First-principles data

1. rock-salt strontium sulphide (space group Fm-3m), (001) surface plane, 17.9 Å slab: revTPSS (remark: doubtful: it includes the strain energy of another functional's geometry) E_surf 0.41 J m-2
2. LaIrIn2 (space group Cmcm), (001) surface plane, 4.1 Å slab: SevenNet-l3i5 (machine-learned potential) E_surf 0.85 J m-2
3. Al4GaSb3Se3 (space group Pmm2): PET-OMat-S (machine-learned potential) formation energy from the elements -0.43 eV per atom
4. ordered Hf0.5Zr0.5O2 (space group I4_1md), Sc atom occupying a Hf lattice site (ScHf), site fraction 1/4: DFT (PBEsol) (remark: doubtful: this method may have relaxed the cell to another structure than the given one) total spin magnetic moment of the cell 0.260 μB, highest spin magnetic moment among all atomic sites 0.027 μB
5. LiLa2CuO2S2 (space group P-4m2): HSE06 hybrid DFT calculated largest gap near EF 3.368 eV, calculated occupied-unoccupied gap 3.368 eV
6. Mg3V2O8 (space group Cmce), Ti substituting for V, 1 in 4: r2SCAN+rVV10 calculated largest gap near EF 3.173 eV [experiment: undoped Mg3V2O8 (Cmce): optical gap 3.85 eV (fundamental absorption boundary, optical absorption)]
7. Au3Sn2Ge2 (space group C2/m), (110) surface plane, 11.3 Å slab: r2SCAN+SOC (remark: doubtful: it includes the strain energy of another functional's geometry) E_surf 0.55 J m-2
8. Zn3Se2Te (space group Cc), (010) surface plane, 18.4 Å slab: r2SCAN+D4 ionization potential (IP) 5.71 eV
9. strontium dioxide, thin film exposing the (100) face, thickness ~10 Å, Se replacing the outermost O atoms: DFT (PBEsol) calculated smallest direct gap 1.378 eV
10. Pb2CdSnSe4 (space group R3m), (11-20) surface plane, 10.5 Å slab: vdW-DF-cx EA 4.19 eV
11. LiNbO3-type zinc metagermanate, Re atom occupying a Ge lattice site (ReGe), site fraction 1/8: DFT-LDA (remark: doubtful: it includes the strain energy of another functional's geometry) substitution energy 1.65 eV
12. Ba6GaSb2 (space group P31m), neutral H interstitial (H_{i}), 27-site supercell, all Δμ = 0 relative to the elemental phases: r2SCAN meta-GGA defect formation energy -1.00 eV
13. Rb2KPdF6 (space group I4/m), neutral interstitial F (F_{i}), 30-site supercell, all Δμ = 0 relative to the elemental phases: DFT (PBEsol) defect formation energy -1.27 eV
14. chalcopyrite-type zinc tin diphosphide, Co atom occupying a Zn lattice site (CoZn), with 25% cobalt: HSE06 hybrid DFT calculated largest gap near EF 1.231 eV, calculated occupied-unoccupied gap 1.231 eV, total spin magnetic moment of the cell 3 μB, highest spin magnetic moment among all atomic sites 2.378 μB [experiment: undoped ZnSnP2 (chalcopyrite, I-42d): band gap 1.45 eV]
15. SrAuP (space group I-4m2), neutral missing P atom (VP), periodic cell with 30 atoms: r2SCAN meta-GGA average outward relaxation of the first-neighbor shell around the defect 0.099 Å, largest displacement of a host atom 0.193 Å
16. Ag5Al7 (space group Cmmm), Sn atom occupying an Al lattice site (SnAl) (next to 7 Ag and 5 Al), with 14.3% tin: DFT (PBEsol) density of states N(E) averaged over approximately EF ± 0.4 eV 0.293 states/eV per atom